Computed values

[r²SCAN] InAl2PAs2 (#119), -3% uniaxial strain along [110], other dimensions held: mean NN distance = 2.434 Å, minimum first-shell distance around In = 2.581 Å, distance from indium to the furthest atom in its first coordination sphere = 2.581 Å
[PBEsol] CaNiZnAl2 (I4mm), on the lattice of SrNiZnAl2: mean NN distance = 2.565 Å, average Ca-site bond length (16 nearest neighbors) = 3.307 Å
[r²SCAN] InAl3P2As2 (#25), on the lattice of GaAl3P2As2: mean NN distance = 2.387 Å, average In-site bond length (4 nearest neighbors) = 2.521 Å
[r²SCAN] GaAlS2Se (Cm), +1% biaxial strain in the (100) plane, other dimensions held: mean NN distance = 2.267 Å, minimum first-shell distance around Ga = 2.211 Å, distance from gallium to the furthest atom in its first coordination sphere = 2.436 Å